First-principles data

crystal & system & theory & remark & result \\
\hline
wurtzite AlN:Hf with 6.25% cation-site substitution and 2.08% of cation sites vacant for charge compensation & (0001) thin film, in-plane biaxial strain 0%, one Al44Hf3N48 quasirandom supercell, homogeneous ferroelectric switching along the path through the planar h-BN-like configuration & DFT (LDA) & not checked against measurements & transition-state energy for polarization switching, relative to the initial polar state 323.2 meV per formula unit; ΔE between final and initial polarization states, E_final − E_initial, with dopants kept on their original sites 2.4 meV per formula unit; P_s = ΔP/2 along the c axis 129.1 μC/cm² \\
2H-AlN & (S_{N}–C_{N}) defect complex, charge +1, spin 1/2, about Cs symmetry, nucleus: Al with 3 N at 1.85 to 1.86 Å and 1 S at 2.21 Å, 3.15 Å from the atom with the most spin & PBEsol on HSE06 geometries & the isotropic part lacks core polarization & a_iso(²⁷Al) 6.33 MHz; ²⁷Al anisotropic hyperfine constant b (A∥ = a + 2b) 0.56 MHz \\
beta-Si3N4 & (V_{N}–Hf_{Si}) defect complex, charge 0, spin 1/2, on the N site with 3 Si at a mean 1.73 Å, about Cs symmetry, nucleus: N with 2 Si at 1.71 Å and 1 Hf at 2.07 Å, 2.07 Å from the atom with the most spin & PBEsol on HSE06 geometries & the sign means little, as η is near 1 & quadrupolar coupling constant C_Q for nitrogen-14 -1.40 MHz \\
antipolar orthorhombic (Pbca) HfO2 with Gd on 6.25% of the cation sites and compensating vacancies on 1.56% of the O sites & clamped to the polar phase's (001) plane at +3% biaxial strain, in its own lowest orientation, one quasi-random Hf30Gd2O63 cell & DFT (PBEsol) & not checked against measurements & pseudocubic lattice parameter, shortest axis 4.907 Å; pseudocubic lattice parameter b_pc, with a_pc ≤ b_pc ≤ c_pc 5.187 Å; largest pseudocubic lattice parameter 5.404 Å \\